| formula | case | functional | remark | result |
|---|---|---|---|---|
| amorphous oxide with a metal composition of In:Ga:Zn = 1:4:1 | O atom (bonded to 1 In and 2 Ga; 2.89 Å from the defect) at interstitial H (charge -1; as H on metal; nearest metals In at 1.9 Å, In at 2.1 Å, Ga at 2.8 Å, In at 3.0 Å and Ga at 3.0 Å) | LAK on r²SCAN geometries | such values missed their lab check; a learned potential made the glass; usually not the lowest form at this charge | quadrupole coupling C_Q of ¹⁷O 4.73 MHz |
| a-InGaO (In:Ga = 2:1) | O atom (bonded to 1 In and 2 Ga at 1.87 to 2.17 Å), defect-free, melt-quenched sample 4 | HSE06 on r²SCAN geometries | such values missed their lab check; a learned potential made the glass | quadrupole coupling C_Q of ¹⁷O 5.25 MHz |
| amorphous In-Ga-Zn oxide (In:Ga:Zn = 1:1:2) | O atom (bonded to 2 In and 1 Zn; 3.17 Å from the defect) at an O vacancy holding one H (charge +1; as H on metal; the missing O was bonded to 1 Ga and 2 Zn; nearest metals Ga at 1.9 Å, Zn at 1.9 Å, Zn at 2.5 Å, Ga at 3.3 Å and Zn at 3.4 Å) | r2SCAN meta-GGA | such values missed their lab check; a learned potential made the glass | quadrupole coupling C_Q of ¹⁷O 5.30 MHz; field-gradient asymmetry η 0.62 |
| amorphous Ga2O3 | O atom (bonded to 3 Ga; 3.66 Å from the defect) at an O vacancy holding one H (charge -1; as H on metal; the missing O was bonded to 3 Ga; nearest metals Ga at 1.9 Å, Ga at 1.9 Å, Ga at 2.0 Å, Ga at 2.6 Å and Ga at 3.2 Å) | r2SCAN meta-GGA | such values missed their lab check; a learned potential made the glass; metals trap two of the electrons | quadrupole coupling C_Q of ¹⁷O 6.18 MHz; field-gradient asymmetry η 0.16 |
| amorphous InGaZnO₄ | O atom (bonded to 1 Ga and 3 Zn; 2.94 Å from the defect) at an O vacancy with one H 2.2 Å away (charge -1; as H on metal; the missing O was bonded to 1 In, 1 Ga and 1 Zn; the metals nearest to the vacant site are In at 1.6 Å, Ga at 1.7 Å, Zn at 2.5 Å, Zn at 2.7 Å and Ga at 3.7 Å) | HSE06 on r²SCAN geometries | such values missed their lab check; a learned potential made the glass; metals trap two of the electrons, and in HSE06 such forms are almost never as stable as charge +1 | quadrupole coupling C_Q of ¹⁷O -2.28 MHz |
| a-InZnO (In:Zn = 5:1) | O atom (of a hydroxyl; neighbours Zn at 1.97 Å (which has 3 O), In at 2.13 Å (6 O), In at 2.36 Å (6 O); H at 1.048 Å; 1.05 Å from the defect) at interstitial H (charge -1; as a hydroxyl; nearest metals Zn at 2.4 Å, In at 2.6 Å, In at 2.6 Å, In at 2.7 Å and In at 2.9 Å) | LAK on r²SCAN geometries | such values missed their lab check; a learned potential made the glass; metals trap two of the electrons, and in HSE06 such forms are almost never as stable as charge +1; includes a lasting rearrangement of the glass; the sign means little, as η is near 1 | quadrupole coupling C_Q of ¹⁷O -1.79 MHz; field-gradient asymmetry η 0.92 |
| amorphous oxide with a metal composition of In:Ga:Zn = 2:3:1 | O atom (bonded to 2 Ga and 1 Zn; 3.91 Å from the defect) at interstitial H (charge -1; as H on metal; nearest metals Ga at 1.6 Å, Ga at 2.3 Å, Ga at 2.5 Å, Ga at 2.7 Å and Ga at 3.0 Å) | r2SCAN meta-GGA | such values missed their lab check; a learned potential made the glass; usually not the lowest form at this charge | quadrupole coupling C_Q of ¹⁷O 5.60 MHz; field-gradient asymmetry η 0.77 |
| amorphous In-Zn oxide (In:Zn = 1:1) | O atom (bonded to 4 In; 3.97 Å from the defect) at an O vacancy with one H 2.3 Å away (charge -1; as H on metal; the missing O was bonded to 1 In and 3 Zn; the metals nearest to the vacant site are In at 1.9 Å, Zn at 2.0 Å, Zn at 2.2 Å, Zn at 2.2 Å and In at 3.0 Å) | HSE06 on r²SCAN geometries | such values missed their lab check; a learned potential made the glass; it may ionize in a larger cell; metals trap two of the electrons, and in HSE06 such forms are almost never as stable as charge +1 | quadrupole coupling C_Q of ¹⁷O 2.48 MHz |
| amorphous Ga-Zn oxide (Ga:Zn = 1:1) | O atom (bonded to 1 Ga and 2 Zn at 1.80 to 1.96 Å) (the higher in coupling of 2 such), defect-free, quenched sample 7 | r2SCAN meta-GGA | such values missed their lab check; a learned potential made the glass | quadrupole coupling C_Q of ¹⁷O 5.68 MHz; field-gradient asymmetry η 0.52 |
| amorphous In-Zn oxide (In:Zn = 2:1) | O atom (bonded to 3 In and 1 Zn; 3.93 Å from the defect) at interstitial H (charge -1; as H on metal; nearest metals In at 1.8 Å, In at 2.1 Å, In at 2.4 Å, Zn at 3.0 Å and Zn at 3.1 Å) | LAK on r²SCAN geometries | such values missed their lab check; a learned potential made the glass; usually not the lowest form at this charge | quadrupole coupling C_Q of ¹⁷O -2.34 MHz |
| a-GaZnO (Ga:Zn = 1:2) | O atom (bonded to 2 Ga and 1 Zn; 3.99 Å from the defect) at interstitial H (charge -1; as H on metal; nearest metals Zn at 1.6 Å, Zn at 1.8 Å, Ga at 3.2 Å, Ga at 3.4 Å and Zn at 3.5 Å) | HSE06 on r²SCAN geometries | such values missed their lab check; a learned potential made the glass; usually not the lowest form at this charge; includes a lasting rearrangement of the glass | quadrupole coupling C_Q of ¹⁷O 6.46 MHz |
| amorphous Ga-Zn oxide (Ga:Zn = 2:1) | O atom (bonded to 4 Ga; 2.79 Å from the defect) at an O vacancy holding one H (charge +1; as H on metal; the missing O was bonded to 2 Ga and 1 Zn; nearest metals Ga at 1.7 Å, Zn at 3.0 Å, Ga at 3.0 Å, Ga at 3.2 Å and Ga at 3.5 Å) | HSE06 on r²SCAN geometries | such values missed their lab check; a learned potential made the glass; includes a lasting rearrangement of the glass | quadrupole coupling C_Q of ¹⁷O 3.50 MHz |
| a-InGaO (In:Ga = 1:5) | O atom (bonded to 3 Ga; 3.32 Å from the defect) at interstitial H (charge +1; as a hydroxyl; nearest metals Ga at 2.4 Å, Ga at 2.5 Å, Ga at 2.6 Å, In at 2.8 Å and Ga at 2.8 Å) | r2SCAN meta-GGA | such values missed their lab check; a learned potential made the glass | quadrupole coupling C_Q of ¹⁷O 5.78 MHz; field-gradient asymmetry η 0.14 |
| amorphous In₂O₃ | O atom (bonded to 4 In; 2.48 Å from the defect) at an O vacancy holding one H (charge -1; as H on metal; the missing O was bonded to 3 In; nearest metals In at 1.7 Å, In at 1.9 Å, In at 2.2 Å, In at 3.3 Å and In at 3.7 Å) | r2SCAN meta-GGA | such values missed their lab check; a learned potential made the glass; the structure isn't a minimum in HSE06; it may ionize in a larger cell; metals trap two of the electrons, and in HSE06 such forms are almost never as stable as charge +1 | quadrupole coupling C_Q of ¹⁷O 0.81 MHz; field-gradient asymmetry η 0.05 |
| amorphous In-Ga oxide (In:Ga = 1:2) | O atom (bonded to 1 In and 2 Ga at 1.83 to 2.09 Å) (the lower in coupling of 2 such), defect-free, quenched sample 5 | r2SCAN meta-GGA | such values missed their lab check; a learned potential made the glass; the sign means little, as η is near 1 | quadrupole coupling C_Q of ¹⁷O -4.85 MHz; field-gradient asymmetry η 0.96 |
| amorphous In-Ga-Zn oxide (In:Ga:Zn = 3:2:1) | O atom (bonded to 2 In and 2 Ga at 1.86 to 2.37 Å), defect-free, quenched sample 8 | r2SCAN meta-GGA | such values missed their lab check; a learned potential made the glass; the sign means little, as η is near 1 | quadrupole coupling C_Q of ¹⁷O -3.09 MHz; field-gradient asymmetry η 0.98 |